{"formula": "amorphous In-Zn-O with In:Zn = 5:1", "case": "O atom (bonded to 4 In; 3.97 Å from the defect) at interstitial H (charge +1; as a hydroxyl; nearest metals In at 2.6 Å, In at 2.6 Å, In at 2.6 Å, In at 2.8 Å and In at 3.4 Å)", "xc": "LAK on r2SCAN geometries", "remark": "such values missed their lab check; a learned potential made the glass", "quadrupole coupling C_Q of ¹⁷O [MHz]": 1.37}